α-alumina (R-3c), Si–N complex (Si(Al)–N(O)), charge +1, spin 1/2, about C1 symmetry, nucleus: O with 4 Al at 1.85 to 2.03 Å, 2.72 Å from the atom with the most spin
functional: DD-PBE0 on HSE06 geometries
isotropic hyperfine parameter a for ¹⁷O: -12.8 MHz
anisotropic ¹⁷O hyperfine coupling constant b (A∥ = a + 2b): -6.18 MHz
¹⁷O quadrupole coupling constant: 2.35 MHz
atomic spin population (Voronoi partitioning): 0.035 electrons

baddeleyite-type hafnium oxide, Zr–Al complex (Zr(Hf)–Al(Hf)), charge state -1
functional: DFT (r2SCAN)
O Bader charge (one atom, 3.9 Å from the defect center): -1.40 e
O Bader charge (one atom, 4.1 Å from the defect center): -1.36 e
Hf Bader charge (one atom, 4.6 Å from the defect center): 2.64 e

the gas-phase dissociative electron attachment e⁻ + Y(OH)(OEt)2 → Y(OEt)2⁻ + OH
functional: CCSD(T)//ωB97X-D3(BJ)
remark: not checked against measurements
thermochemical threshold Eth(0 K): 4.35 eV

gaseous Hf(C2H5)I3
functional: ωB97X-D3(BJ)
dipole moment: 2.38 D

3R-molybdenum disulfide (R3m), Pt interstitial defect
functional: DD-RSH-CAM
remark: a lower state may be missing; a further charge may be stable; this method missed its lab check
stable dopant charge state q (the only one): 0.00 e

(100) facet of LiF, ligand transfer F* + SiBr(CH3)3 → Br* + SiF(CH3)3, which hands Br to a top Li atom (originally bonded to 5 F), surface unit cell of 1.18 nm²
functional: r2SCAN+rVV10
remark: this method missed its lab check on barriers
activation energy Ea, referenced to the adsorbed state: 1.30 eV
ETS − E_separated reactants: 0.97 eV
energy barrier of the back reaction from the adsorbed products: 0.70 eV

a shorted capacitor of polar (Pca21) ZrO2 (001) between Mo(110) electrodes, 8 cation planes thick, bcc Mo strained to fit the film, abrupt single-domain model, polarization counted from cubic fluorite, with 1/2 O added and 1/2 H added for each outermost cation at its top interface, polarized toward the top interface, at the interface that the polarization points away from
functional: r2SCAN+rVV10
remark: not checked against measurements
film–electrode spacing, measured from the outermost cations to the first electrode plane: 2.79 Å
corrugation of the electrode plane nearest the film: 0.29 Å
Bader charge per unit area of the electrode half nearer the interface: 3.03 e/nm²
average net Bader charge of the outermost O in the film: -1.25 e
maximum height of the film's O atoms above its outermost cation plane: 1.50 Å

uncovered (111) face of nickel, band of the Mo-Cl stretch of Cl bonded to Mo (one mode per cell) at the reacting site after the step MoO2Cl2 → MoO2Cl* + Cl*, 0.8 nm² supercell
functional: rev-vdW-DF2
remark: the product may have lower forms
average length of the stretching bonds: 2.274 Å

bilayer of WSiGeN4 (N-Ge-N-W-N-Si-N from the bottom) on WSi2N4 in AbBcBbA CaAbAaC stacking, sites labeled bottom to top, uppercase for anions and lowercase for cations, strained to the same lattice parameter
functional: DFT (LDA)
remark: not checked against measurements
calculated Eg: 1.39 eV

SiBrN(CH3)2* → N(CH3)2* + SiBr* step on the Si-terminated ZrSi2(021) slab (bulk axes ordered c < a < b)
functional: rev-vdW-DF2
remark: not checked against measurements
reaction energy at infinite separation of the adsorbed species: -0.78 eV

zinc-blende Si0.5Ge0.5, Re on the Si site, an ordered alloy, charge +1, spin 1, about Td symmetry, nucleus: Si with 4 Ge at 2.40 Å, 7.85 Å from the atom with the most spin, mean of 12 alike
functional: r2SCAN on HSE06 geometries
atomic spin population (Voronoi partitioning): 0.002 electrons

uncovered (0001) face of cobalt, Mo atom (in Cl2Mo; bonded to 2 Cl, and to 4 Co of the surface) of the adsorbed product of the step MoCl3* → MoCl2* + Cl* (earlier: MoCl5 dissociates at its bond to Cl, then the fragment gives Cl to the face), 1.19 nm⁻² coverage
functional: r2SCAN ΔSCF on r2SCAN+rVV10 geometries
remark: its lab check passed, but had no case like this; its calibration, in a metal, may not carry over; the product may have lower forms; about the mean of a spin-split line; may include a change of magnetic state; less sure for a transition metal in a compound
Mo 3d5/2 core-level binding energy (CLBE, Fermi-level reference, aligned to one measured peak): 227.78 eV